{"formula": "bare (111) face of copper", "case": "reaction HfCp(NMe2)3 → C11H22HfN3* + H* (by C-H scission; HfCp(NMe2)3 = (cyclopentadienyl)tris(dimethylamido)hafnium) at a full inhibitor layer of (dimethylamino)dimethyl(octyl)silane (bound by SiMe2(nOct)(NMe2) → SiC12H28N* + ½ H2; 1.3 per nm²), less one molecule per cell,, in-plane cell area 1.48 nm²", "xc": "r²SCAN+rVV10", "remark": "not checked against measurements", "ETS relative to the separated reactants [eV]": -0.72, "surface reaction barrier starting from the adsorbed state [eV]": 0.71, "ΔETS, inhibited minus uninhibited surface, each at its best site [eV]": -0.07, "energy of the adsorbed products relative to the separated reactants [eV]": -1.02}
{"formula": "amorphous HfO2 with 6.7 OH/nm²", "case": "reaction O-H* + HfCp(OMe)3 → O-Hf(OMe)3* + CpH (HfCp(OMe)3 = (cyclopentadienyl)trimethoxohafnium) at a full inhibitor layer of (dimethylamino)trimethylsilane (bound by SiMe3(NMe2) + H* → SiC3H9* + C2H7N; 2.5 per nm²), in-plane cell area 1.19 nm²", "xc": "optB88-vdW//r²SCAN+rVV10", "remark": "not checked against measurements; one patch of a glass that a learned potential made", "ETS relative to the separated reactants [eV]": 1.03, "surface reaction barrier starting from the adsorbed state [eV]": 2.19, "ΔETS, inhibited minus uninhibited surface, each at its best site [eV]": 2.67, "energy of the adsorbed products relative to the separated reactants [eV]": 0.80, "ΔE_rxn (separated reactants → separated products) [eV]": -0.81}
{"formula": "bare (0001) face of ruthenium", "case": "reaction [C5H6O2]H* + CoCp2 → [C5H6O2]Co(C5H5)* + CpH (CoCp2 = bis(cyclopentadienyl)cobalt) at a full inhibitor layer of acetylacetone (enol) (bound by Hacac → C5H7O2* + ½ H2; 2.5 per nm²), less one molecule per cell,, in-plane cell area 1.57 nm²", "xc": "r²SCAN+rVV10", "remark": "not checked against measurements; a structure isn't fully relaxed; from a constrained structure, not a true saddle", "ETS relative to the separated reactants [eV]": 1.28, "surface reaction barrier starting from the adsorbed state [eV]": 2.40}
{"formula": "bare (110) face of tungsten", "case": "reaction MoCp2H2 → C10H11Mo* + H* (by C-H scission; MoCp2H2 = bis(cyclopentadienyl)dihydridomolybdenum) at a full inhibitor layer of butanethiol (bound by BuSH → C4H9S* + ½ H2; 6.1 per nm²), less one molecule per cell,, in-plane cell area 1.48 nm²", "xc": "optB88-vdW//r²SCAN+rVV10", "remark": "not checked against measurements; an unconfirmed saddle; the inhibitors move aside, over an unknown barrier; the reference layer relaxed to a lower form", "ETS relative to the separated reactants [eV]": 0.70, "surface reaction barrier starting from the adsorbed state [eV]": 1.42}
{"formula": "pristine (100) surface of TiN", "case": "reaction RuCpEt(CO)2 → Ru(C5H5)(CO)2* + Et* (RuCpEt(CO)2 = dicarbonyl(cyclopentadienyl)(ethyl)ruthenium) at a full inhibitor layer of acetic acid (bound by AcOH → C2H3O2* + ½ H2; 5.6 per nm²), in-plane cell area 1.78 nm²", "xc": "rev-vdW-DF2//r²SCAN+rVV10", "remark": "not checked against measurements; an unconfirmed saddle", "ETS relative to the separated reactants [eV]": 2.14, "surface reaction barrier starting from the adsorbed state [eV]": 2.50, "ΔETS, inhibited minus uninhibited surface, each at its best site [eV]": 2.19}
{"formula": "methylated amorphous SiO2 (a model of SiOCH), with 2.8 Si-CH3 and 1.4 OH per nm², carrying the product of O-H* + Ru(EtCp)(NC4H4) → O-Ru(EtCp)* + pyrrole", "case": "reaction Ru(EtCp)* + H2 → RuH* + EtCpH, in-plane cell area 1.45 nm²", "xc": "ωB97M-V//r²SCAN+rVV10", "remark": "not checked against measurements; from a constrained structure, not a true saddle; one patch of a glass that a learned potential made; the reference surface relaxed to a lower form; the slab may have a lower form", "ETS relative to the separated reactants [eV]": 0.73}